crystal & space group & system & method & remark & result \\
\hline
AuLuO₂ & R3̄m, No. 166 & - & AK13 & - & harmonic average of the effective mass of holes over crystal directions 0.648 m0 \\
C₁₈H₁₂F₄ & P1̄, No. 2 & uniaxial [010] strain of +2% & r²SCAN+D3(BJ) & doubtful & harmonic average of the effective mass of holes over crystal directions 0.571 m0 \\
CsCl-type SrTe & Pm3̄m, No. 221 & pressure: 2 GPa & rMGGAC & - & harmonic average of the effective mass of holes over crystal directions 0.295 m0; median of the energy distribution of optical transitions 5.465 eV \\
CaNa2Se2 & P-3m1 & - & r2SCAN meta-GGA & - & harmonic average of the effective mass of holes over crystal directions 1.195 m0 \\